DFT results

1. orthorhombic Cd2SnO4, Ge_Cd defect, sublattice concentration 1/8: r2SCAN substitutional energy 1.22 eV
2. magnesium zinc oxide (Mg5ZnO6) [P-3m1, No. 164]: r2SCAN+D4 calculated widest band gap in the vicinity of the Fermi level 4.343 eV, calculated electronic gap between occupied and empty levels 4.343 eV
3. Ca2Au3Zn6 [P-62m], (10-10) surface, 19.8 Å film: r2SCAN average nearest-neighbour interatomic distance 2.649 Å, slab thickness between the outermost nuclei 18.42 Å, min. internuclear distance 2.511 Å
4. Zn3N2 [Ia-3], S substituting for N (site 2 of 2), 1 in 16: HSE06 calculated widest band gap in the vicinity of the Fermi level 0.754 eV, calculated electronic gap between occupied and empty levels 0.000 eV [measured: Zn3N2 (anti-bixbyite, Ia-3): optical gap 1.49 eV (direct; sputtered polycrystalline film with about 5 at.% oxygen, Tauc plot)]
5. AuCu3-type YbTl3: MVS density of states N(E) averaged over approximately EF ± 0.2 eV 0.487 states/eV per atom, mean magnitude of the group velocity on the Fermi surface 10.14 10⁵ m/s
6. La6CSb2 [Fm-3m, No. 225], (111) surface plane, slab thickness = 5.8 Å: HSE06 (remark: doubtful: it includes the strain energy of another functional's geometry) E_surf 0.64 J m-2
7. Sc3Ni8In intermetallic [P3m1, No. 156], neutral V_Sc defect (next to 12 Ni and 4 Sc), 36-site supercell, all Δμ = 0 relative to the elemental phases: SevenNet-l3i5 (machine-learned potential) formation energy 2.36 eV
8. NaBC [P63/mmc, No. 194], (11-20) surface plane, slab thickness = 4.2 Å: HSE06 IP 3.46 eV